DFT results

With HSE06 on r²SCAN geometries, we obtain for a Zn atom (bonded to 4 O; to 6 O without the defect; 3.44 Å from the defect) at an O vacancy holding one H (charge -1; as H on metal; the missing O was bonded to 2 In, 1 Ga and 1 Zn; nearest metals In at 2.0 Å, Zn at 2.0 Å, Ga at 2.5 Å, In at 2.6 Å and Zn at 3.1 Å) in amorphous In-Ga-Zn oxide (In:Ga:Zn = 1:3:6) (remark: such values missed their lab check; a learned potential made the glass; the structure isn't a minimum in HSE06; metals trap two of the electrons, and in HSE06 such forms are almost never as stable as charge +1; includes a lasting rearrangement of the glass) a ⁶⁷Zn quadrupolar coupling constant C_Q of -17.4 MHz.

With HSE06, we obtain for interstitial Ni in BN (F-43m) (neutral) an on-site force constant of Ni along the softest direction of 15.3 eV/Å², an intermediate principal on-site spring constant k_mid of nickel of 32.8 eV/Å² and a maximum principal value of the onsite force-constant tensor Φii of the nickel atom of 59.7 eV/Å².